First-principles data

* Ga1 Nb3 Si1 [Cmmm]: DFT (r2SCAN) volume 16.3 Å³ per atom
* Ce1 Ga1 K1 S4 [P2_1/m]: r2SCAN+rVV10 volume 24.6 Å³ per atom
* Ca2 Ge3 Ir4 Zr1 [P-4m2]: DFT (r2SCAN) volume 18.8 Å³ per atom
* FeRhPtZn [F-43m]: DFT (r2SCAN) volume 13.7 Å³ per atom
* Cs2CaCe2S6 [C2/m]: r2SCAN+rVV10 volume 32.1 Å³ per atom
* BaAgNpSe3 [Cmcm]: r2SCAN+rVV10 volume 27.7 Å³ per atom
* TlBCl4 [P-421c]: r2SCAN+rVV10 volume 26.1 Å³ per atom
* Ba2 Cu1 F14 Mg1 Mn2 [P-1]: r2SCAN+U volume 13.2 Å³ per atom